Simulation summary

P-6m2 MoP(0001) on P6<sub>3</sub>mc AlN(0001)A, coincidence cell 3
functional: r2SCAN+rVV10
minimum atom–atom distance between film and substrate: 2.26 Å

P212121 ZnO2H2(001) on P3221 SiO2(01-11)
functional: r2SCAN+rVV10
minimum atom–atom distance between film and substrate: 1.64 Å

P6<sub>3</sub>/mmc Ru(0001) on P-3m1 La<sub>2</sub>O<sub>3</sub>(0001)
functional: r2SCAN+rVV10
minimum atom–atom distance between film and substrate: 2.14 Å
interfacial dipole shift: 1.84 eV

Fm-3m Al(100) on P2<sub>1</sub>/c ZrO<sub>2</sub>(111)
functional: r2SCAN+rVV10
minimum atom–atom distance between film and substrate: 1.81 Å
interfacial dipole shift: 0.989 eV